## m-hafnia, Cu in an interstitial position neighboring a Zr atom occupying a Hf lattice site, charge 0, spin 1/2, about C1 symmetry, nucleus: O with 1 Cu at 1.95 Å and 3 Hf at 2.11 to 2.17 Å, 4.03 Å from the atom with the most spin
HSE results
remark: this charge is never the stable one
p-orbital spin population in the atom's PAW sphere: 0.042 electrons